GdIr<sub>2</sub>Ga<sub>2</sub> (I4/mmm, #139), +2% uniaxial strain along [001], other dimensions held | PBEsol+U | total magnetic moment per atom 1.45 μ_B/atom